TiO2 (anatase, 8 f.u.) with O partially replaced by 1 N and 1 F, lowest arrangement found, stress-free, space group Cmm2, the ideal anatase cell's axes a ≤ b / LDA (remark: not checked against measurements) / a: 3.748 Å / unit-cell dimension b: 3.776 Å / c lattice parameter: 9.451 Å / cell volume divided by the number of formula units: 33.44 Å³
planar-constrained hexagonal h-AlN with 8.33% of the cations replaced by Cr, fully relaxed, single Al44Cr4N48 SQS / r²SCAN (remark: not checked against measurements) / lattice constant a: 3.313 Å / c-axis lattice constant: 4.130 Å
wurtzite-structure GaN containing 16.7 at.% beryllium and 16.7 at.% zirconium relative to total cations, fully relaxed, single Ga32Be8Zr8N48 SQS / r²SCAN (remark: not checked against measurements) / lattice constant a: 3.214 Å / c-axis lattice constant: 5.092 Å
In-substituted wurtzite GaN (41.7% cation-site substitution), fully relaxed, single Ga28In20N48 SQS / PBEsol (remark: not checked against measurements) / lattice constant a: 3.328 Å / c-axis lattice constant: 5.404 Å